Simulation summary

| Formula | Space group | Case | Method | Quadrupole coupling eQVzz/h of ¹⁴N [MHz] | Net spin on the atom (in its Voronoi cell) [electrons] |
|---|---|---|---|---|---|
| wurtzite AlN | P63mc | S on N's site next to Sc on Al's site, charge 0, spin 1/2, about Cs symmetry, nucleus: N with 3 Al at 1.83 to 1.85 Å and 1 Sc at 2.14 Å, 2.14 Å from the atom with the most spin | r²SCAN on HSE06 geometries | -0.78 | 0.033 |
| h-boron nitride | - | Si-on-B substitution next to a C-on-B substitution, at the measured lattice, charge +1, spin 1/2, about C1 symmetry, nucleus: N with 3 B at 1.45 Å, 3.0 Å from the atom with the most spin | r²SCAN on HSE06 geometries | -0.02 | 0.092 |